Computed values

## (100) surface of aluminum, initially bare, with 25.1 fluorine atoms added per square nanometer, recoil ejection of F from the surface, 1.27 nm² slab at 0 K, outermost F with 2 bonds to substrate Al, launched at 9.64 eV along the outward normal, single run
r2SCAN molecular dynamics results
remark: the fragment may still share charge with the slab where its flight was stopped
magnetisation integrated within the F's atomic spheres at t = 5.58 fs: 0.00 Bohr magnetons
magnetisation integrated within the F's atomic spheres at t = 11.89 fs: 0.00 Bohr magnetons
magnetisation integrated within the F's atomic spheres at t = 18.01 fs: 0.00 Bohr magnetons
magnetisation integrated within the F's atomic spheres at t = 26.65 fs: 0.00 Bohr magnetons
magnetisation integrated within the F's atomic spheres at t = 36.89 fs: 0.00 Bohr magnetons

## (100) surface of molybdenum, initially bare, with 7.6 fluorine atoms added per square nanometer, recoil ejection of F from the surface, 6.058 eV primary knock-on atom F, 0.01 Å deeper than the outermost atom, 2 F–Mo bonds to the slab, directed along the normal toward vacuum, 0.79 nm² cell, 0 K, one simulation
r2SCAN molecular dynamics results
remark: the fragment may still share charge with the slab where its flight was stopped
magnetisation integrated within the F's atomic spheres at t = 7.08 fs: 0.00 Bohr magnetons
magnetisation integrated within the F's atomic spheres at t = 15.23 fs: 0.00 Bohr magnetons
magnetisation integrated within the F's atomic spheres at t = 23.38 fs: 0.00 Bohr magnetons
magnetisation integrated within the F's atomic spheres at t = 35.24 fs: 0.00 Bohr magnetons

## rearranged form of fluorinated wurtzite ZnO(10-10), with F, recoil ejection of F from the surface, 1.34 nm² slab at 0 K, outermost F with 2 bonds to substrate Zn, launched at 6.042 eV along the outward normal, single run
r2SCAN molecular dynamics results
magnetisation integrated within the F's atomic spheres at t = 7.07 fs: 0.00 Bohr magnetons
magnetisation integrated within the F's atomic spheres at t = 15.2 fs: 0.00 Bohr magnetons
magnetisation integrated within the F's atomic spheres at t = 23.36 fs: 0.00 Bohr magnetons
magnetisation integrated within the F's atomic spheres at t = 35.31 fs: 0.32 Bohr magnetons
magnetisation integrated within the F's atomic spheres at t = 49.54 fs: 0.45 Bohr magnetons

## TiN(100) with 3 F substituted for each N at 1.4 per nm², from the bare surface, recoil ejection of F from the surface, 9.946 eV primary knock-on atom F, 2.01 Å deeper than the outermost atom, 5 F–Ti bonds to the slab, directed along the normal toward vacuum, 0.71 nm² cell, 0 K, one simulation
r2SCAN molecular dynamics results
magnetisation integrated within the F's atomic spheres at t = 50.36 fs: 0.00 Bohr magnetons
magnetisation integrated within the F's atomic spheres at t = 60.09 fs: 0.31 Bohr magnetons
magnetisation integrated within the F's atomic spheres at t = 72.62 fs: 0.37 Bohr magnetons